First-principles data

Compound & Symmetry & Case & Theory & Remark & Result \\
\hline
ZrIn$_{2}$ZnN$_{4}$ & I-4 & - & PBEsol0 & - & bulk modulus K 158 GPa \\
Al$_{3}$CuPt$_{2}$ & P-3m1 & - & EAM (force field) & - & volume 14.5 A^3/atom \\
SnTi$_{2}$ & Cmmm & - & PBEsol & - & N(E) within ~0.2 eV of E$_{F}$ 1.051 states/eV per atom \\
Cu$_{2}$WNbTa$_{2}$ & Cmmm & - & LDA+SOC & - & N(E) within ~0.2 eV of E$_{F}$ 0.643 states/eV per atom \\
AlRuMn & P4/nmm & - & HSE06 & - & lowest optical phonon frequency at Γ (imaginary shown as negative) 85.21 cm⁻¹ \\
mercuric cyanamide & P2$_{1}$/c & - & CAM-B3LYP & - & calculated band gap 6.28 eV \\
Te$_{2}$P$_{2}$Se & R-3m & - & PBEsol+D3 & - & lowest optical phonon frequency at Γ (imaginary shown as negative) 66.99 cm⁻¹ \\
Ir$_{2}$HfSc & I4/mmm & - & LAK & doubtful: it includes the strain energy of another functional's geometry & ΔE$_{f}$ -1.15 eV atom⁻¹ \\
BaPdAlSi2 & I4mm & - & PET-OMAD-S (machine-learned potential) & - & bulk modulus K 76 GPa \\
HgAg$_{2}$SiS$_{4}$ & I-42m & - & PBEsol & - & volume 21.7 A^3/atom \\
half-Heusler SnIrNb & - & +1.6% biaxial strain in the (001) plane, other dimensions held & DD-r²SCANH & - & calculated smallest valence-to-conduction band gap at the same k-point 1.504 eV \\
ZnBaLiF$_{6}$ & P312 & - & PBEsol & - & bulk modulus K 51 GPa \\
BaAuZn2Si & I4mm & - & vdW-DF3-opt2 & without LO-TO splitting & maximum zone-center phonon frequency (no LO-TO splitting) 250 cm⁻¹ \\
AlY$_{3}$GeO$_{8}$ & Cm & - & MACE-MPA-0+D3(BJ) (machine-learned potential) & without LO-TO splitting & maximum zone-center phonon frequency (no LO-TO splitting) 706 cm⁻¹ \\
Al$_{3}$MgBa & I-4m2 & - & PBEsol & - & lowest optical phonon frequency at Γ (imaginary shown as negative) 107.1 cm⁻¹; phonon-limited basal-plane resistivity at room temperature 18.22 μΩ-cm; e-ph resistivity at room temperature (I ∥ c) 36.47 μΩ-cm; electron-phonon coupling strength λ 0.292; electronic mean free path at room temperature 10.71 nm \\
BiLa$_{2}$Sb & P4/mmm & - & PET-OMat-S (machine-learned potential) & without LO-TO splitting & maximum zone-center phonon frequency (no LO-TO splitting) 119 cm⁻¹ \\
ordered Cd$_{0.2}$Hg$_{0.8}$Se$_{0.4}$S$_{0.2}$Te$_{0.4}$ & Cm & - & r2SCAN & - & ρ$_{calc}$ 7.298 g/cm3; mean NN distance 2.660 Å; length of lattice vector a 14.76 Å; lattice parameter b 4.461 Å; unit-cell parameter c 10.86 Å; ∠(a, c) of the conventional cell 120.1 ° \\
Pt$_{5}$Fe$_{4}$ & I4/mmm & - & MACE-MPA-0 (machine-learned potential) & doubtful: the cell is unstable against strain in DFT & polycrystalline shear modulus in the Voigt-Reuss-Hill approximation 89.03 GPa; Young's modulus (Voigt–Reuss–Hill average) 233.8 GPa; elastic stiffness coefficient c$_{11}$ 334.1 GPa; elastic stiffness coefficient c$_{12}$ 117.9 GPa; elastic stiffness coefficient c$_{13}$ 171.6 GPa; elastic stiffness coefficient c$_{33}$ 286.7 GPa \\
GaRb$_{4}$Br$_{5}$ & I4 & - & PET-OMat-S (machine-learned potential) & - & polycrystalline shear modulus in the Voigt-Reuss-Hill approximation 5.79 GPa; Young's modulus (Voigt–Reuss–Hill average) 14.86 GPa; elastic stiffness coefficient c$_{11}$ 23.98 GPa; elastic stiffness coefficient c$_{12}$ 6.83 GPa; elastic stiffness coefficient c$_{13}$ 4.24 GPa; elastic stiffness coefficient c$_{33}$ 24.32 GPa \\
Sc2IrAg & Fm-3m & - & HISS & - & N(E) within ~0.2 eV of E$_{F}$ 0.396 states/eV per atom; average v$_{F}$ 6.354 10⁵ m/s \\
Ti$_{2}$BiLiO$_{6}$ & P4mm & - & LDA+U & doubtful: it relaxed to a cell whose proportions differ from the given one's by over 8%; without LO-TO splitting & maximum zone-center phonon frequency (no LO-TO splitting) 817 cm⁻¹ \\
Zr$_{3}$C$_{2}$ & R3m & - & PBEsol & - & basal-plane resistivity scaling figure of merit (ρ$_{0λ}$) 20.33 10⁻¹⁶ Ω m²; product of resistivity and electron mean free path along the c direction 53.87 10⁻¹⁶ Ω m²; polycrystalline Poisson's ratio ν (Hill average) 0.310; polycrystalline longitudinal sound velocity 5.983 km s⁻¹; shear sound speed (polycrystalline) 3.137 km s⁻¹; elastic Debye temperature θ$_{D}$ 420.5 K \\
Sr4SbPBr2 & I-4m2 & at 4 GPa & PBEsol & - & volume 29.4 A^3/atom \\
TiAuIn & F-43m & - & r2SCAN & - & calculated smallest valence-to-conduction band gap at the same k-point 0.953 eV \\